Calculated properties

formula; symmetry; system; theory; remark; result
4H-SiC; -; Pt dopant on a Si site, 4H polytype, hexagonal (h) Si site, charge -1, 3 unpaired electrons, no free-carrier scattering, averaged over directions; PBEsol (partly with r2SCAN force constants) + T-matrix and Boltzmann transport; "the same calculation in r2SCAN missed its lab check on dopants that give free carriers; the defect's scattering is probably a little low; leaves out scattering by the defect's spin or reorientation; from a small supercell, whose images affect the defect strongly"; "lattice thermal conductivity at 300 K for a defect concentration of 1 × 10¹⁷ cm⁻³ 421 W m⁻¹ K⁻¹; phononic thermal conductivity at 300 K with 1 × 10¹⁸ defects per cubic centimeter 396 W m⁻¹ K⁻¹; lattice thermal conductivity at 300 K for a defect concentration of 1 × 10¹⁹ cm⁻³ 296 W m⁻¹ K⁻¹; kph (300 K, defect conc. 1e20 cm⁻³) 128 W m⁻¹ K⁻¹"
monoclinic HfO2; -; C dopant on an O site, on the O site with 4 Hf neighbours at a mean 2.20 Å, net spin 1 μB at charge -1 and 0 μB at charge -2; r2SCAN + one-dimensional multiphonon theory with HSE06 coupling; "one charge is never the lowest (negative U); such values missed their lab check badly, and real capture can be far faster"; direct non-radiative multiphonon capture cross-section for electrons at 300 K, defect initially in charge state -1 3.7e-22 cm²
Cu2O(100) surface bearing 5.6 bridging OH groups per nm², representing the native oxide of copper; -; "reaction Ru(tmm)(CO)3 → Ru(tmm)(CO)2* + CO (Ru(tmm)(CO)3 = tricarbonyl(trimethylenemethane)ruthenium) at a full inhibitor layer of 3-hexyne (bound by hexyne + H* → C6H11*; 2.8 per nm²), less one molecule per cell,, 1.43 nm² cell, gas at 10 Pa"; transition-state theory on rev-vdW-DF2//r2SCAN+rVV10; "not checked against measurements; with estimated vibrations"; "activation energy for reaction out of the adsorbed state from the Arrhenius equation at 250 °C 1.96 eV; log10 of the first-order rate constant for reaction of the adsorbed species, in s⁻¹, at 250 °C -7.1; log10(k_−1/s⁻¹) for the reverse step at 250 °C 8.2; kB T² d ln k_des/dT for the gaseous product at 250 °C 0.41 eV; log10 k in s⁻¹ for the product desorption step at 250 °C 11.8; decadic logarithm of the reaction probability per incident molecule at 250 °C -19.4"
the gas-phase dissociative electron attachment e⁻ + CF3OCHF2 → CF3O + CHF2⁻; -; parent molecule: difluoromethyl trifluoromethyl ether; CCSD(T)//ωB97X-D3(BJ); not checked against measurements; thermochemical reaction threshold ΔE(0 K) 3.84 eV
amorphous Hf2Si2O5N2; -; reaction Si-O + H2O → Si-OH + H-O of one molecule with one Si-O bond, at one 1.7 Å bond picked as typical, with the attacked Si bonded to 3 O and 1 N, and the leaving O to 2 Si and 1 Hf at angles of 121° and 127° to the bond; rev-vdW-DF2 on r2SCAN+rVV10 geometries; "the same calculation in r2SCAN+rVV10 missed its lab check on reaction energies; a learned potential made the glass; other bonds change too; the search is unsure in glasses with a metal"; energy of reaction from the separated gas molecule and glass, negative when energetically favored 0.60 eV
fragmentation of adsorbed Ru(PF3)2 into Ru(PF3) and PF3 adspecies on Al-terminated RuAl(100); -; -; rev-vdW-DF2; this method missed its lab check; reaction barrier measured from the adsorbed reactant 1.96 eV
freestanding ZrO2 membrane with (100) faces and 6 cation layers, derived from the cubic Fm-3m polymorph; -; bare, held to its symmetry; r2SCAN+rVV10; "not checked against measurements; keeps its phase only while its symmetry is held"; "surface energy σ (mean of both faces) 2.7 J/m²; ΔE_tot w.r.t. the bulk P21/c phase 856.8 meV per cation; E − E_min (E_min: lowest energy found for this film) 354 meV per cation; magnitude of the vacuum potential step across the slab 0.00 eV"
alpha-Al2O3; R-3c, #167; complex formed by a C dopant on an O site and a C dopant on an Al site, charge -1, C1 symmetry, local vibrational mode: the 3rd highest of 3; r²SCAN; "its lab check passed, but had no case like this; may lie within the host's longitudinal optical band"; "harmonic frequency ω 911 cm-1; harmonic wavenumber for ¹²C → ¹³C isotopic substitution at both C sites of the defect 902 cm-1"